According to r²SCAN, VRh3In2 (P4/mmm, #123) has a largest spin moment within a sphere of 1.11 μB. According to r²SCAN, CoNb4C2S4 (P2/m, #10) has a largest spin moment within a sphere of 1.75 μB. At the r²SCAN level, Ti2Co2Pd (P4/mbm, #127) shows a largest spin moment within a sphere of 1.06 μB, a mean spin splitting in the top 1 eV of filled states of 0.050 eV, a mean spin splitting in the bottom 1 eV of empty states of 0.053 eV, a largest spin polarisation of a current of 47 % and a best other order less best altermagnet of 4.9 meV per magnetic atom. At the r²SCAN level, BaCo2GeAs (I4mm, #107) shows a largest spin moment within a sphere of 1.02 μB and a best other order less best altermagnet of -48 meV per magnetic atom.